Calculated properties

RbBe2P3O10 [C2/c, monoclinic]; r²SCAN; mean electron mass 0.55 m_e
K6OBr2Cl2 [C2/m, monoclinic]; r2SCAN+rVV10; mean electron mass 0.58 m_e
Gd3ONTe2 [Pnma, orthorhombic]; r²SCAN; mean electron mass 0.81 m_e
Cs3Cu3P2 [R-3m, rhombohedral]; r2SCAN+rVV10; mean electron mass 0.52 m_e
BiOSe [I4/mmm]; r²SCAN; mean electron mass 0.30 m_e
Ba3H5Br [Cmcm, orthorhombic]; r²SCAN; mean electron mass 0.63 m_e
ZrSnO3 [R-3, rhombohedral]; r2SCAN+rVV10; mean electron mass 1.40 m_e
LiAuIn2Se4 [I-42m, tetragonal]; r2SCAN+rVV10; mean electron mass 0.13 m_e